crystal, space group, case, method, remark, formation energy E_f [eV]
In6GaP4As3, "P1, no. 1", "neutral In on the P site (In_P) (site 3 of 4), 28-atom cell, from the pure elements", DFT (PBEsol), -, 2.18
MoRu2Si, P4/mmm, "neutral Mo vacancy, 32-atom cell, from the pure elements", r²SCAN+SOC, -, 2.87
In2Ga2AsSb3, "Amm2, no. 38", "neutral vacancy on the As sublattice (V_As), 32-atom cell, from the pure elements", HSE06 hybrid DFT, doubtful: it includes the strain energy of another functional's geometry, 2.67
Zr6InAl, Pm-3, "neutral Al-on-In antisite, 32-atom cell, from the pure elements", r2SCAN meta-GGA, -, 0.10
Sn5Se4, "P2_1/c, no. 14", "neutral native Se interstitial (Se_i), 36-atom cell, Sn-rich", PET-OMat-S (machine-learned potential), -, 1.21
Ta2W4Mo, "Cm, no. 8", "neutral vacancy on the W sublattice (V_W) (site 1 of 4), 28-atom cell, from the pure elements", MACE-MPA-0 (machine-learned potential), -, 3.85
TiAl7, Fm-3m, "neutral Al vacancy (next to 10 Al and 2 Ti), 32-atom cell, Ti-rich", HSE06 hybrid DFT, doubtful: it includes the strain energy of another functional's geometry, 0.69
La2ZnGa2, C2/m, "neutral H interstitial, 30-atom cell, from the pure elements", SG4, doubtful: it includes the strain energy of another functional's geometry, -0.91